Simulation summary

Q: What does PBEsol give for the band of the Si-O stretch of OH bonded to Si (mixed with the motion of the slab's own bonds; bend of OH bonded to Si; one mode per cell) at the reacting site after the step O-H* + Si2Cl6 → O-Si(SiCl3)Cl2* + HCl (SiCl3 = trichlorosilyl) on amorphous SiO<sub>2</sub> with 4.1 OH/nm² (1.5 nm² supercell) (remark: one small patch, and a learned potential made the glass; the product may have lower forms)?
A: The mean length of the stretching bonds is 1.638 Å.

Task: estimate the r2SCAN+rVV10 result for the band of the antisymmetric C-H stretch of CH3 bonded to N (the higher in wavenumber of 2 such; 2 modes per cell) at the reacting site after the step O-H* + Hf(NEtMe)4 → O-Hf(NEtMe)3* + HNEtMe on Si(100)-(2×1), with one OH and one H on each dimer, and every OH on the same side of the row (1.2 nm² cell) (remark: the product may have lower forms).
Answer: mean length of the stretching bonds 1.095 Å and Cartesian force constant between the bond's two atoms (along the bond) 29.0 eV/Å²

Q: What does rev-vdW-DF2 give for the band of the N-H stretch of weakly hydrogen-bonded NH bonded to two Si (one mode per cell) at the reacting site before the step N-H* + Hf(NEtMe)4 → N-Hf(NEtMe)3* + HNEtMe on β-Si3N4(0001) with 6.0 NH2 and 6.0 NH per nm² (1.5 nm² cell)?
A: The mean length of the stretching bonds is 1.032 Å.